Calculated properties

1. Zn4NiSc5 (space group P4/mmm, tetragonal): r²SCAN states at the Fermi level per eV per atom of its element (Sc 3d) 0.99, states at the Fermi level per eV per atom of its element (Ni 3d) 0.42, states at the Fermi level per eV per atom of its element (Zn 3d) 0.019
2. Ti2Ni9Al (space group P4/mmm): r²SCAN states at the Fermi level per eV per atom of its element (Ti 3d) 0.11, states at the Fermi level per eV per atom of its element (Ni 3d) 0.51, states at the Fermi level per eV per atom of its element (Al 3p) 0.061